Q: What does ωB97X-D3(BJ) give for the activated complex through which BBr3 and SiH(CH3)3 exchange ligands in the gas phase to form BHBr2 and SiBr(CH3)3 (singlet path)?
A: The length of the breaking B–Br bond is 2.05 Å, the Mayer bond index of the breaking B···Br bond is 0.92, the length of the breaking Si–H bond is 1.81 Å, the Mayer bond index of the breaking Si···H bond is 0.33, the length of the forming B–H bond is 1.23 Å and the Mayer bond order of the developing boron–hydrogen bond is 0.62.

Task: estimate the r2SCAN+rVV10 + harmonic transition-state theory on rescaled r2SCAN geometries and vibrations result for F interstitial migration in zirconium in P63/mmc (in the slowest direction, nearly isotropic) (remark: not checked against measurements).
Answer: log₁₀[D(100 °C)/(m² s⁻¹)] -25.0, log₁₀[D(400 °C)/(m² s⁻¹)] -16.7, log₁₀[D(800 °C)/(m² s⁻¹)] -12.8, diffusion E_a (local Arrhenius slope, 400 °C) 1.38 eV and base-10 logarithm of the Arrhenius prefactor for diffusion in m²/s at 400 °C -6.4

Q: What does r²SCAN give for B in place of Si at the MoSi2(110) (tetragonal) / TiN(111) (N-terminated) coincidence interface (one solute atom per 0.71 nm², matched at 4:9 surface cells, rotated by 0.1°, TiN strained by 0.9% and 0.6%) (remark: not checked against measurements; an idealized interface, with no sites tried inside the TiN; the fracture surfaces are metastable)?
A: The E_seg,FS (substitutional site in bulk MoSi2, solute on the MoSi2 fracture surface, negative if favourable) is -0.95 eV.

Q: What does LAK on r2SCAN geometries give for an O atom (bonded to 1 In and 3 Zn; 3.68 Å from the defect) at an O vacancy (charge +2; the missing O was bonded to 1 In and 3 Zn; nearest metals Zn at 2.1 Å, Zn at 2.1 Å, In at 2.5 Å, Zn at 2.8 Å and In at 3.3 Å) in In-Zn-O in the amorphous phase (In:Zn at. ratio 1:3) (remark: such values missed their lab check; a learned potential made the glass)?
A: The oxygen-17 quadrupolar coupling C_Q is -2.42 MHz.

Q: What does r2SCAN+rVV10 give for a B atom (in BCl2; bonded to 2 Cl, and to 2 O of the surface) of the adsorbed product of the step O-H* + BCl3 → O-BCl2* + HCl on hydroxylated wurtzite ZnO(10-10) with 3.0 terminal OH, 3.0 bridging OH and 3.0 H2O per nm² (coverage 0.75 per nm²) (remark: the product may have lower forms)?
A: The d(B–Cl) is 1.90 Å, the min. B-O bond length (to surface) is 1.44 Å, the B-O bond length to surface (max) is 1.48 Å and the vertical distance above the highest heavy atom of the adsorbate-free surface is -0.1 Å.

Task: estimate the DD-PBE0 on HSE06 geometries result for the V_N–Y_Al center in wurtzite aluminium nitride in P63mc (charge -1, spin 1, about Cs symmetry, nucleus: N with 4 Al at 1.88 to 1.91 Å, 4.2 Å from the atom with the most spin, mean of 2 alike) (remark: the ground state is unsure).
Answer: a_iso(¹⁴N) 6.50 MHz, ¹⁴N anisotropic hyperfine constant b (A∥ = a + 2b) 0.79 MHz, ¹⁴N nuclear quadrupole coupling constant 0.12 MHz and spin density integrated over the atom's Voronoi cell 0.032 electrons

Task: estimate the r2SCAN+rVV10//rev-vdW-DF2 result for CH2CN on Ni/Si-terminated NiSi(111) at an initial Ni adatom coverage of 2.6 × 10¹⁴ cm⁻² (1.16 nm² cell) (remark: the same calculation in rev-vdW-DF2 missed its lab check on clean surfaces).
Answer: reaction energy to form it from the gases CH4, NH3 and H2 2.75 eV and weakening of adsorption relative to the clean surface (positive if weaker) 0.56 eV

Task: estimate the r2SCAN on HSE06 geometries result for a vanadium dopant on a Si site in 4H-carborundum in P63mc (4H polytype, charge 0, spin 1/2, on the quasi-cubic site of Si, about Cs symmetry, nucleus: C with 3 Si at 1.87 to 1.88 Å and 1 V at 1.99 Å, 1.99 Å from the atom with the most spin) (remark: in a test radical the isotropic part was over 25% off the all-electron value).
Answer: A_iso(¹³C) -16.5 MHz and dipolar part of the ¹³C hyperfine interaction, (A∥ − A_iso)/2 -1.15 MHz

Task: estimate the ωB97X-D3(BJ) result for the gas-phase proton-transfer reaction SnH(CH3)3 + H2 → SnH2(CH3)2 + CH4.
Answer: distance between the Sn and C atoms of the reacting bond in the first reactant 2.13 Å, Mayer's bond order for the reacting tin-carbon bond in the first-listed reactant 1.03, Hirshfeld charge q_Sn in reactant 1 0.47 e, hydrogen-hydrogen internuclear separation in the reacting bond of the second reactant 0.76 Å and H-H Mayer bond order (reacting bond, second reactant) 1.00

Q: What does r²SCAN give for an O atom (bonded to 1 In, 1 Ga and 2 Zn; to 1 In, 1 Ga and 1 Zn without the defect; 3.56 Å from the defect) at interstitial H (charge -1; as H on metal; nearest metals Ga at 1.6 Å, In at 2.6 Å, Ga at 2.7 Å, Zn at 2.7 Å and Ga at 2.8 Å) in In-Ga-Zn oxide (amorphous, 2:1:1 metal atomic ratio) (remark: such values missed their lab check; a learned potential made the glass; usually not the lowest form at this charge)?
A: The oxygen-17 quadrupolar coupling C_Q is -2.17 MHz and the η_Q is 0.36.

Q: What does HSE06 on r2SCAN geometries give for a Ga atom (bonded to 5 O; 3.85 Å from the defect) at interstitial H (charge -1; as H on metal; nearest metals Zn at 1.6 Å, Zn at 1.7 Å, Ga at 3.2 Å, Ga at 3.2 Å and Ga at 3.5 Å) in Ga-Zn-O in the amorphous phase (Ga:Zn at. ratio 1:1) (remark: such values missed their lab check; a learned potential made the glass; usually not the lowest form at this charge; includes a lasting rearrangement of the glass)?
A: The ⁷¹Ga QCC (C_Q) is 10.9 MHz.

Q: What does r²SCAN give for the Si_Ga–Mg_Ga center in α-gallium mononitride (charge 0, atom: N with 1 Si at 1.74 Å, 2 Ga at 1.97 to 1.98 Å and 1 Mg at 2.09 Å, 1.7 Å from the defect)?
A: The QTAIM atomic charge of N in the ground state is -1.98 e and the Bader charge difference Δq of N (defective minus pristine crystal) is -0.37 e.

Q: What does HSE06 on r2SCAN geometries give for an In atom (with a share of the trapped electrons; neighbours O at 2.10, 2.20, 2.25 and 2.63 Å; nearest metal In at 2.83 Å; 4.36 Å from the defect) at interstitial H (charge -1; as a hydroxyl; nearest metals Zn at 2.5 Å, Zn at 2.6 Å, In at 2.8 Å, Ga at 2.9 Å and Zn at 3.1 Å) in amorphous InGaZnO4 of low density (5.24 g/cm³) (remark: such values missed their lab check, which had only other elements; a learned potential made the glass; the structure isn't a minimum in HSE06; metals trap two of the electrons, and in HSE06 such forms are almost never as stable as charge +1)?
A: The ¹¹⁵In C_Q is -386 MHz and the η_Q is 0.73.

Task: estimate the HSE06 result for the Sn_Hf–Si_Hf center in monoclinic hafnium(IV) oxide in P21/c (charge -1, spin 1/2, about C1 symmetry, nucleus: Si with 4 O at 1.65 to 1.72 Å, part of the defect, 3.92 Å from the atom with the most spin) (remark: this charge is never the stable one).
Answer: spin density integrated over the atom's Voronoi cell 0.008 electrons, N_s↑ − N_s↓ in the atom's PAW sphere 0.002 electrons, local p-channel spin population (PAW-sphere projection) 0.003 electrons and N_d↑ − N_d↓ in the atom's PAW sphere 0.001 electrons

Task: estimate the r2SCAN on HSE06 geometries result for Mg_Ge in diamond-cubic germanium (at the measured lattice, charge -1, spin 1/2, about Cs symmetry, nucleus: Ge with 3 Ge at 2.42 Å and 1 Mg at 2.57 Å, with the most spin) (remark: not fully relaxed; probably depends on the cell's size; sensitive to the k-mesh).
Answer: spin density integrated over the atom's Voronoi cell 0.166 electrons

Task: estimate the PBEsol on r2SCAN+rVV10 geometries result for a ferroelectric o-phase (Pca21) HfO2 (001) layer between two grounded Mo (110) contacts (8 cation planes thick, bcc Mo strained to fit the film, abrupt single-domain model, polarization counted from cubic fluorite, with 1/2 O added for each outermost cation at its top interface, polarized away from the top interface) (remark: not checked against measurements).
Answer: ΔΦ_Bn (top interface, vs. stoichiometric interface) -0.15 eV

Task: estimate the dielectric-dependent r2SCAN hybrid on r2SCAN geometries result for Zn interstitial at the Al-core 30° Shockley partial dislocation in aluminium arsenide in F-43m (Burgers vector 1/6⟨112⟩, line along ⟨110⟩, glide plane (111), core structure: glide set, with its core atoms paired along the line, one defect per 16.1 Å of line) (remark: the same calculation in r2SCAN missed its lab check in Si; includes the potential of a charged line, which depends on the cell).
Answer: dislocation binding energy of the defect with charge +2, positive if attractive 1.10 eV

Q: What does harmonic transition-state theory on RPBE//rev-vdW-DF2 give for the reaction Al(C2H5)3* → Al(C2H5)2* + C2H5* on Al-terminated Al3Ta(110) precovered with 5.7 Br per nm² (1.4 nm² cell) (remark: the barrier may be far too high, as the path may not begin at the reactant's lowest pose; the layer rearranges into a higher form than its reference, and a lower one may exist; any barrier to entering the layer is left out; only an estimate, as no saddle converged; may be too fast, as any rise to the separated fragments isn't counted)?
A: The log₁₀ of the reaction probability per gas-surface collision at 300 °C, without blocking by the layer is -10.4.

Q: What does RPBE on rescaled r2SCAN geometries give for a freestanding nanowire (growth direction [111], diameter 0.44 nm) of osmium monosilicide in Pm-3m (6 atoms per repeat, as Os3Si3) (remark: this method missed its lab check on elements' work functions)?
A: The WF is 4.45 eV.

Task: estimate the r²SCAN result for a Zn atom (neighbours O at 1.94, 1.97, 1.97 and 1.99 Å; nearest metal Zn at 2.76 Å; 2.33 Å from the defect) at interstitial H (charge +1; as a hydroxyl; nearest metals Zn at 2.3 Å, Zn at 2.3 Å, Zn at 2.6 Å, Zn at 2.6 Å and Zn at 2.7 Å) in In-Zn-O in the amorphous phase (In:Zn at. ratio 1:5) (remark: not checked against measurements; a learned potential made the glass; without the cell's charged background, about 0.2 eV higher per unit of positive charge; with the core hole its sign may differ).
Answer: Zn 1s XPS binding energy shift (initial-state approximation) referenced to the mean of all Zn sites in the defect-free film -0.27 eV and Zn 1s binding energy shift in the initial-state approximation, relative to the same atom without the defect -0.17 eV

Q: What does rev-vdW-DF2 give for O loss from cyclo[C(CH2CO)CHCHCHCH]* to the surface, giving cyclo[C(CH2C)CHCHCHCH]* + O*, on Ir(100) (remark: this method missed its lab check)?
A: The forward activation barrier from the adsorbed reactant is 0.86 eV.

Q: What does harmonic transition-state theory on r2SCAN+rVV10//rev-vdW-DF2 give for the elementary step CH3NCH* → CH3NC* + H* at the Al/Ru-terminated (110) surface of RuAl (remark: the same calculation in rev-vdW-DF2 missed its lab check on barriers; the slab's lower magnetic state isn't used)?
A: The log10(k_f/s⁻¹) at 200 °C is 8.8, the log10(k_f/s⁻¹) at 300 °C is 9.9, the log10(k_f/s⁻¹) at 400 °C is 10.6 and the log10 of the backward rate constant in site⁻¹ s⁻¹ at 300 °C and unit coverages is 6.1.

Task: estimate the r2SCAN ΔSCF on r2SCAN+rVV10 geometries result for a P atom (bonded to 3 H, and to 2 Co of the surface) of intact adsorbed PH3 on pristine Co(0001) (coverage 1.19 per nm²) (remark: not checked against measurements; at best metastable, as a reacted form is lower).
Answer: P 2p3/2 BE shift from P with 3 bonded H neighbors in PH3 vapor (WF of the adsorbate-free surface added) -1.69 eV, initial-state P 2p3/2 binding energy shift (vs. P bound to 3 H in gaseous PH3, work function of the adsorbate-free surface added) 2.09 eV and final-state (FS) term of the P 2p3/2 CLS (ref. P bound to 3 H in PH3 gas, adsorbate-free surface WF added) -3.78 eV

Task: estimate the optB88-vdW//rev-vdW-DF2 result for the reaction Ni(tmeda)Cl2* → Ni(CH3N(CH2)CH2CH2N(CH3)CH3)Cl2* + H* on Al/Ni-terminated NiAl(110) precovered with 5.5 C2H5 per nm² (1.64 nm² cell, tmeda: tetramethylethylenediamine) (remark: the same calculation in rev-vdW-DF2 missed its lab check on clean surfaces' barriers; the layer has a lower arrangement that the search missed; the search may have missed a lower arrangement of the layer; the barrier may be too low, as DFT didn't follow the whole path).
Answer: forward activation barrier from the adsorbed reactant 1.76 eV, saddle-point energy with respect to the gaseous reactant 0.52 eV and change in apparent activation energy relative to the clean surface, both measured from the gas phase 0.85 eV

Task: estimate the r2SCAN+rVV10 result for the band of the Si-H stretch of SiH bonded to three Si (3 modes per cell) at the reacting site after the step SiHCl3(g) → SiHCl2* + Cl* (at two bonded surface atoms (bare Si and bare Si)) on otherwise H-covered Si(110) (1.3 nm² cell) (remark: not checked against measurements; the product may have lower forms).
Answer: infrared intensity per cell for polarization perpendicular to the surface 13 km/mol

Task: estimate the harmonic transition-state theory on rev-vdW-DF2 result for the reaction AlH3(N(CH3)3)* → AlH2(N(CH3)3)* + H* on Ru(0001) precovered with 1.3 hfac per nm² (1.59 nm² cell, hfac: hexafluoroacetylacetonate) (remark: this method missed its lab check on clean surfaces' barriers; may be too fast, as any rise to the separated fragments isn't counted).
Answer: log₁₀ of the reaction probability per gas-surface collision at 300 °C, without blocking by the layer 0.0

Q: What does LAK on r2SCAN geometries give for an In atom (bonded to 5 O; 3.19 Å from the defect) at interstitial H (charge +1; as a hydroxyl; nearest metals Ga at 2.5 Å, In at 2.6 Å, Ga at 2.7 Å, Ga at 2.8 Å and In at 3.2 Å) in In-Ga-O in the amorphous phase (In:Ga at. ratio 1:2) (remark: such values missed their lab check, which had only other elements; a learned potential made the glass)?
A: The ¹¹⁵In C_Q is 208 MHz.

Task: estimate the r²SCAN result for tetragonal P42/nmc Hf0.5Zr0.5O2 with La substituting 3.12% of the cation sites and H substituting 1.56% of the anion sites (stress-free, one quasi-random Zr16Hf15LaO63H cell) (remark: the same calculation in r2SCAN+rVV10 missed its lab check).
Answer: one third of the trace of the static dielectric tensor at fixed strain 72.7, lowest principal clamped static permittivity ε^S 18.7, intermediate principal static dielectric constant (strain-clamped) 85.4 and ε_max^S (static, largest principal value) 114.0

Task: estimate the PBEsol on r2SCAN geometries result for Be diffusion by exchange with a vacancy in niobium(III) nitride in P-6m2 (on N's site, paired with a vacancy of N) (remark: the same calculation in r2SCAN missed its lab check).
Answer: activation energy for diffusion with a frozen-in vacancy concentration 2.61 eV

Task: estimate the r²SCAN result for an O atom (bonded to 3 In and 1 Zn; 3.02 Å from the defect) at an O vacancy holding one H (charge +1; as H on metal; the missing O was bonded to 3 In and 1 Zn; nearest metals In at 2.2 Å, In at 2.3 Å, Zn at 2.7 Å, In at 2.7 Å and Zn at 3.6 Å) in In-Ga-Zn oxide (amorphous, 10:1:1 metal atomic ratio) (remark: not checked against measurements; a learned potential made the glass; without the cell's charged background, about 0.2 eV higher per unit of positive charge; with the core hole its sign may differ).
Answer: O 1s XPS binding energy shift (initial-state approximation) referenced to the mean of all O sites in the defect-free film 0.23 eV and O 1s binding energy shift in the initial-state approximation, relative to the same atom without the defect 0.19 eV

Q: What does rev-vdW-DF2 give for one substitutional tin atom on the molybdenum sublattice 2.4 Å below the hexagonal MoSi2(10-11) surface terminated by silicon (remark: metastable, as a structure with a displaced host atom lies over 1 eV lower)?
A: The height h of Sn above the top atoms of the bare surface is -2.27 Å, the off-centre displacement of the tin atom is 0.23 Å, the distance between Sn and the closest Si atom is 2.69 Å, the distance between Sn and the closest Mo atom is 3.04 Å, the AIM atomic charge q_Sn is 0.29 e and the maximal displacement magnitude among host atoms is 0.49 Å.

Q: What does r2SCAN on HSE06 geometries give for the Zn_Sn–Ga_Sn center in rutile tin(IV) oxide (charge -2, spin 1/2, about Cs symmetry, nucleus: O with 1 Ga at 2.09 Å, 1 Sn at 2.14 Å and 1 Zn at 2.29 Å, with the most spin)?
A: The e²qQ/h for ¹⁷O is -12.9 MHz and the spin density integrated over the atom's Voronoi cell is 0.866 electrons.